DFT results

When a Hf_Ti center (site 1 of 2) in titanium trialuminide (I4/mmm, no. 139) (doped with 25% hafnium) is calculated with DFT-LDA, the density of states within about 0.4 eV of the Fermi level is 0.375 states/eV per atom.